Calculated properties

Mg2Ni3O8 [R-3m]
functional: r²SCAN+U
net magnetic moment μ: 0.0 μ_B/atom

LaPtAl4 [Cmcm]
functional: r²SCAN
net magnetic moment μ: 0.0 μ_B/atom